compound; case; method; remark; result
H(ads) on tetragonal WSi2(112) with Si termination and 16.9 F(ads) per nm² already present; lateral cell area: 1.24 nm²; optB88-vdW//rev-vdW-DF2; "the same calculation in rev-vdW-DF2 missed its lab check on clean surfaces; the surface itself rearranges; the layer rearranges into a lower form than its reference; the layer has a lower arrangement that the search missed; may include a further rebuilding of the surface"; "formation energy referenced to gas-phase H2 -0.24 eV; adsorption energy difference from the bare surface (positive if weaker) 0.34 eV"
CH2OH adsorbed on Rh(211) precovered with 2.8 CH2CHCH2 per nm²; 1.07 nm² cell; rev-vdW-DF2; this method missed its lab check on clean surfaces; "formation energy E_f with respect to gaseous CH4, H2O and H2 0.95 eV; adsorption energy difference from the bare surface (positive if weaker) 0.39 eV"
CH2OH adsorbed on Mo(321) with a precoverage of 2.7 CH2CHCH2 nm⁻²; lateral cell area: 1.11 nm²; rev-vdW-DF2; this method missed its lab check on clean surfaces; "formation energy E_f with respect to gaseous CH4, H2O and H2 0.61 eV; adsorption energy difference from the bare surface (positive if weaker) 0.31 eV"
SiHCH2CHCH2 adsorbed on Ni/Si-terminated NiSi(010) (axes b < a < c); -; RPBE//rev-vdW-DF2; the same calculation in rev-vdW-DF2 missed its lab check; formation energy E_f with respect to gaseous CH4, SiH4 and H2 2.15 eV
N vacancy near the interface of SiO2 on Si3N4 (model 2); 2.2 Å into the amorphous Si3N4 from interface 2, site bonded to 3 Si, E_F at the VBM of amorphous Si3N4, vs. N2 molecules; HSE06; "one site in one model; not checked against measurements"; "ΔE_f, charge state +1 0.62 eV; ΔE_f, charge state 0 3.70 eV; ΔE_f, charge state -1 6.30 eV; ΔE_f, charge state -2 10.84 eV"
CH2CH(CH2)NC(CH3)NC(CH2)CH2 adsorbate on NiAl(100), Al-terminated; -; r²SCAN+rVV10//rev-vdW-DF2; the same calculation in rev-vdW-DF2 missed its lab check; formation energy E_f with respect to gaseous CH4, NH3 and H2 5.28 eV
H atom in an interstitial position near the boundary between nitrided SiO2 and 4H-SiC polar faces; 0.2 Å into the amorphous SiO2 from interface 2, the C face, (000-1), of 4H-SiC against nitrided SiO2, bonded to 1 N at charge +1, bonded to 1 C at charge -1, Fermi level at the VBM of 4H-SiC, against H2 molecules; HISS; "one site in one model; includes a wider rearrangement of the stack; its rebonding leaves an atom further out short of a bond; not checked against measurements"; "ΔE_f, charge state 0 -0.03 eV; ΔE_f, charge state -1 1.89 eV"
interstitial O in a non-crystalline In-Ga-Zn mixed oxide (In:Ga:Zn = 1:3:6 by moles of metal); at a site where it rests at charge 0 as a peroxide ion, with O bonded to Ga at 1.92 Å, Zn at 2.02 Å, and O bonded to Zn at 2.05 Å, Zn at 2.06 Å, In at 2.65 Å, Fermi level at the conduction band minimum, against ½O2; r2SCAN; "a learned potential made the glass; not checked against measurements, and a related check on crystals missed; a single hole may be bound too weakly; one site in one model"; ΔE_f (charge -1) -0.01 eV
OH adsorbed on a (211) iridium surface already carrying 1.6 acetylacetonate groups per square nanometer; 1.82 nm² cell, acac: acetylacetonate; optB88-vdW//rev-vdW-DF2; "the same calculation in rev-vdW-DF2 missed its lab check on clean surfaces; the layer has a lower arrangement that the search missed; the search may have missed a lower arrangement of the layer"; formation energy with H2O(g) and H2(g) as reference states -0.63 eV
adsorbed Co(CO)2 on CoAl(110) (mixed Al/Co termination, Al(CH3) precoverage 6.6 nm⁻²); lateral cell area: 0.91 nm²; RPBE//rev-vdW-DF2; "the same calculation in rev-vdW-DF2 missed its lab check on clean surfaces; the layer rearranges into a higher form than its reference, and a lower one may exist; an adsorbed state may be short-lived"; formation energy referenced to solid Co and gas-phase CH4, H2O and H2 3.99 eV
a-Ga-Zn-O (Ga:Zn = 5:1) containing an O_i defect; where the defect of charge 0 is a peroxide species, first O coordinated to Ga at 1.98 Å and Zn at 2.02 Å, second to Ga at 1.89 Å and Zn at 2.06 Å, E_F at the bottom of the conduction band, with respect to 1/2 O2; HSE06; "a learned potential made the glass; not checked against measurements, and a related check on crystals missed; one site in one model"; ΔE_f (charge -2) -2.24 eV
CH2NCH on the (001) face of Al/Cu-terminated η2-CuAl in the b < c < a setting; -; r²SCAN+rVV10//rev-vdW-DF2; the same calculation in rev-vdW-DF2 missed its lab check; formation energy E_f with respect to gaseous CH4, NH3 and H2 2.66 eV
CH2CH2OH adsorbed on Ru(0001) with a precoverage of 2.0 CH2CHCHCH2 nm⁻²; lateral cell area: 1.02 nm²; r²SCAN+rVV10//rev-vdW-DF2; the same calculation in rev-vdW-DF2 missed its lab check on clean surfaces; "formation energy E_f with respect to gaseous CH4, H2O and H2 1.51 eV; adsorption energy difference from the bare surface (positive if weaker) 0.34 eV"
Al vacancy close to the SiO2/Al0.25Ga0.75N interface for the two polar orientations of Al0.25Ga0.75N; 0.6 Å into the Al0.25Ga0.75N from interface 1, the metal face, (0001), of Al0.25Ga0.75N against SiO2, at a site bonded to 3 N + 1 O, Fermi level at the VBM of Al0.25Ga0.75N, against fcc Al; HSE06; "one site in one model; includes a wider rearrangement of the stack; a hybrid's energy for a metal is a doubtful reference; not checked against measurements"; "ΔE_f, charge state +2 4.08 eV; ΔE_f, charge state +1 5.76 eV"
interstitial H near the interface of pseudomorphic Ge on Si(001); 7.3 Å into the Ge from interface 1, bonded to 2 Ge at charge +1, bonded to 1 Ge at charge -1, Fermi level at the VBM of Ge, against H2 molecules; r2SCAN; "one site in one model; not checked against measurements"; "ΔE_f, charge state +1 1.92 eV; ΔE_f, charge state -1 1.58 eV"
interstitial O near the interface of orthorhombic Hf0.5Zr0.5O2(100) on amorphous SiO2; 4.8 Å into the amorphous SiO2 from interface 1, bonded to 2 Si at charge 0, bonded to 2 Si at charge -2, Fermi level at the VBM of orthorhombic Hf0.5Zr0.5O2, against O2 molecules; HISS; "one site in one model; the defect moves or rebonds away from this site; its depth differs with its charge; not checked against measurements"; "ΔE_f, charge state -1 5.95 eV; ΔE_f, charge state -2 9.68 eV"